HSE gives Ta2AlC [R3m] a near-Fermi-level density of states (DOS, window half-width ≈ 0.2 eV) of 0.270 states/eV per atom and a mean Fermi speed of 6.885 10⁵ m/s.
r²SCAN predicts that Au1 Ba1 Zn2 [R3̄m, no. 166] has a near-Fermi-level density of states (DOS, window half-width ≈ 0.2 eV) of 0.639 states/eV per atom, a mean Fermi speed of 5.354 10⁵ m/s, an isotropically averaged Drude plasma energy of 5.084 eV, an in-plane Drude plasma frequency of 5.896 eV, an ω_p ∥ c of 2.829 eV and an orientationally averaged ρλ figure of merit of 13.36 10⁻¹⁶ Ω m².
SCAN+rVV10 predicts that B2 ZnMn [Pm3̄m, no. 221] has a near-Fermi-level density of states (DOS, window half-width ≈ 0.2 eV) of 0.516 states/eV per atom, a mean Fermi speed of 5.933 10⁵ m/s, a spin polarization around the Fermi energy of -45.16 % and a maximum local spin moment of 3.802 Bohr magnetons. Measurements on Mn0.50Zn0.50 (alloy, β1, CsCl type, Pm-3m) find an ordered moment of 3.4 μB (for Mn, canted, total Mn moment, neutron diffraction).
BEEF-vdW predicts that Lu2 O1 Y2 [P4/mmm, no. 123] has a near-Fermi-level density of states (DOS, window half-width ≈ 0.2 eV) of 1.166 states/eV per atom.
HSE predicts that Au1 Ge2 P4 Si1 [Fmm2, no. 42] (remark: doubtful: the cell's symmetry or starting geometry may have kept it from a lower structure) has a near-Fermi-level density of states (DOS, window half-width ≈ 0.2 eV) of 0.268 states/eV per atom.
HSE predicts that BaReN3 [Cmcm] (on the lattice of BaMnN3) has a near-Fermi-level density of states (DOS, window half-width ≈ 0.2 eV) of 0.226 states/eV per atom.
GGA-PBEsol predicts that Nb1 O4 W1 [P2/m, no. 10] has a near-Fermi-level density of states (DOS, window half-width ≈ 0.2 eV) of 0.547 states/eV per atom.
HSE predicts that Au1 V8 [I4/mmm, no. 139] (under biaxial strain of -1% in the (001) plane) has a near-Fermi-level density of states (DOS, window half-width ≈ 0.2 eV) of 0.693 states/eV per atom, an energy difference ΔE with respect to the unstrained lattice of 2.505 meV/atom and an average in-plane stress (tensile positive) of -3.034 GPa.
WC gives In2 Mn1 Sc3 [P4/mmm, no. 123] a near-Fermi-level density of states (DOS, window half-width ≈ 0.2 eV) of 0.800 states/eV per atom, a spin polarization around the Fermi energy of -35.76 % and a maximum local spin moment of 0.963 Bohr magnetons.
BEEF-vdW predicts that Cu1 Hf1 Zr2 [P4/mmm, no. 123] has a near-Fermi-level density of states (DOS, window half-width ≈ 0.2 eV) of 0.842 states/eV per atom and a mean Fermi speed of 2.750 10⁵ m/s.
AM05 gives LaTiN2 [R-3m] a near-Fermi-level density of states (DOS, window half-width ≈ 0.2 eV) of 0.302 states/eV per atom and a mean Fermi speed of 6.322 10⁵ m/s.
GGA-PBEsol predicts that CaTe2 [I4/mcm] has a near-Fermi-level density of states (DOS, window half-width ≈ 0.2 eV) of 0.195 states/eV per atom, a Hill-averaged shear modulus G_H of 23.28 GPa, an E_Hill of 58.75 GPa, an elastic constant C11 of 70.68 GPa, an elastic constant C12 of 50.44 GPa and an elastic constant C13 of 19.89 GPa.
GGA-PBEsol predicts that Ge1 Ru2 Zn1 [P4/mmm, no. 123] has a near-Fermi-level density of states (DOS, window half-width ≈ 0.2 eV) of 1.018 states/eV per atom, a mean Fermi speed of 3.653 10⁵ m/s, a Hill-averaged shear modulus G_H of 96.00 GPa, an E_Hill of 251.3 GPa, an elastic constant C11 of 333.4 GPa and an elastic constant C12 of 177.1 GPa.
MS-PBEl gives In1 Lu2 Se1 [R3̄m, no. 166] (in the unit cell of Sc₂InSe) a near-Fermi-level density of states (DOS, window half-width ≈ 0.2 eV) of 0.407 states/eV per atom and a mean Fermi speed of 5.590 10⁵ m/s.
r²SCAN predicts that Ag1 Hf2 Zr1 [P4/mmm, no. 123] (in the unit cell of Hf₂NbAg) has a near-Fermi-level density of states (DOS, window half-width ≈ 0.2 eV) of 1.041 states/eV per atom, a mean Fermi speed of 3.806 10⁵ m/s, an isotropically averaged Drude plasma energy of 5.071 eV, an in-plane Drude plasma frequency of 5.510 eV, an ω_p ∥ c of 4.054 eV and an orientationally averaged ρλ figure of merit of 8.758 10⁻¹⁶ Ω m².
SOGGA gives Ag1 Ba2 N1 Zn1 [P4/mmm, no. 123] a near-Fermi-level density of states (DOS, window half-width ≈ 0.2 eV) of 0.603 states/eV per atom.
vdW-DF-cx gives Ag1 Ga1 Pd1 Pt1 [I4/mmm, no. 139] (under biaxial strain of -1% in the (001) plane) a near-Fermi-level density of states (DOS, window half-width ≈ 0.2 eV) of 0.257 states/eV per atom.
LDA (VWN) predicts that Co2 Ge2 Zr1 [I4/mmm, no. 139] has a near-Fermi-level density of states (DOS, window half-width ≈ 0.2 eV) of 0.670 states/eV per atom.
HSE predicts that C2 Hf1 Ti1 [Pmmn, no. 59] has a near-Fermi-level density of states (DOS, window half-width ≈ 0.2 eV) of 0.088 states/eV per atom, a Hill-averaged shear modulus G_H of 198.5 GPa, an E_Hill of 473.4 GPa, a Poisson's ratio from the Hill-averaged bulk and shear moduli of 0.192, a longitudinal acoustic velocity (polycrystalline average) of 7.521 km s⁻¹ and a transverse elastic wave velocity in the polycrystal of 4.641 km s⁻¹.
r²SCAN gives C5 Si4 Ta1 [P3m1, no. 156] a near-Fermi-level density of states (DOS, window half-width ≈ 0.2 eV) of 0.261 states/eV per atom.
LDA gives Ag1 Ni1 P1 [P4/nmm, no. 129] (in the unit cell of MgNiP) a near-Fermi-level density of states (DOS, window half-width ≈ 0.2 eV) of 0.689 states/eV per atom.
AM05 predicts that Ag2 La1 Sb2 Zr1 [P3̄m1, no. 164] has a near-Fermi-level density of states (DOS, window half-width ≈ 0.2 eV) of 0.484 states/eV per atom.
MS2 gives Ag3 Ca1 Ga2 [Cmmm, no. 65] a near-Fermi-level density of states (DOS, window half-width ≈ 0.2 eV) of 0.336 states/eV per atom.
rMS-RPBEl predicts that Mo4 Nb3 V1 [P4/mmm, no. 123] has a near-Fermi-level density of states (DOS, window half-width ≈ 0.2 eV) of 0.624 states/eV per atom.